compound & system & method & remark & E$_{seg}$,FS (interstitial site in bulk NiSi, solute on the NiSi fracture surface, negative if favourable) [eV] \\
\hline
interstitial F at the coincidence interface of Pnma NiSi(010) with two sheets of graphene & 1.13 nm² per solute atom, 4:21 coincidence of surface unit cells, 12.6° in-plane rotation, strain in graphene of 2.4% and 1% & r2SCAN+rVV10 & not checked against measurements; an idealized interface, with no sites tried inside the graphene & -5.17 \\